[PET-OMat-S (machine-learned potential)] Fe3Co3Ni (space group #107): lowest zone-center optical phonon frequency (negative if imaginary) = 69.52 cm-1
[DFT-PBEsol] Ba2AuP (space group #166): lowest zone-center optical phonon frequency (negative if imaginary) = 56.82 cm-1
[PET-OMat-S (machine-learned potential)] LaVNiP2 (space group #119): lowest zone-center optical phonon frequency (negative if imaginary) = 91.24 cm-1
[MACE-MPA-0 (machine-learned potential)] Hf4MnRh3 (space group P4/mmm): lowest zone-center optical phonon frequency (negative if imaginary) = 49.97 cm-1
[DFT-PBEsol] Pt7Ag6 (space group #166): lowest zone-center optical phonon frequency (negative if imaginary) = 25.69 cm-1
[PET-OMat-S (machine-learned potential)] HfZrAsP (space group R3m): lowest zone-center optical phonon frequency (negative if imaginary) = 136.7 cm-1
[DFT-PBEsol] SrAl2Te4 (space group P4/nbm): lowest zone-center optical phonon frequency (negative if imaginary) = 39.51 cm-1
[PET-OMat-S (machine-learned potential)] ScAuIn (space group #189): lowest zone-center optical phonon frequency (negative if imaginary) = 60.00 cm-1
[MACE-MPA-0 (machine-learned potential)] Ba2Zn2Al (space group #12): lowest zone-center optical phonon frequency (negative if imaginary) = 40.15 cm-1
[PET-OMat-S (machine-learned potential)] Hf2WTiC4 (space group R3m): lowest zone-center optical phonon frequency (negative if imaginary) = 77.98 cm-1
[PET-OMat-S (machine-learned potential)] Ga4AlP3Sb2 (space group #8): lowest zone-center optical phonon frequency (negative if imaginary) = 53.78 cm-1
[EAM (force field)] TiCoAl2 (space group #166): lowest zone-center optical phonon frequency (negative if imaginary) = 72.68 cm-1
[PET-OMat-S (machine-learned potential)] Co2PdNi3 (space group #12): lowest zone-center optical phonon frequency (negative if imaginary) = 112.5 cm-1
[DFT-PBEsol] MgPd7Sb2As2 (space group #12) (remark: doubtful: it relaxed to a cell whose proportions differ from the given one's by over 8%): lowest zone-center optical phonon frequency (negative if imaginary) = 29.40 cm-1
[DFT-PBEsol] InAl2P2Sb (space group #156): lowest zone-center optical phonon frequency (negative if imaginary) = 40.29 cm-1
[PET-MAD-S 1.6 (machine-learned potential)] ScRhPtSn (space group I-4m2): lowest zone-center optical phonon frequency (negative if imaginary) = 80.36 cm-1